1. La6In2C (space group Fm-3m): DFT (r2SCAN) (remark: the crystal is unstable) energy liberated by reaction with solid Al 0.90 eV per Al atom
2. NaNiO4Sb (space group P2/c): DFT (r2SCAN) (remark: the crystal is unstable) energy liberated by reaction with solid Al 5.49 eV per Al atom
3. GeNbTe6 (space group C2/m): DFT (r2SCAN) (remark: the crystal is unstable) energy liberated by reaction with solid Al 2.01 eV per Al atom
4. Tm10In3Bi3 (space group P-62m): DFT (r2SCAN) energy liberated by reaction with solid Al 0.82 eV per Al atom, first-stage gravimetric Al uptake capacity 1.7 %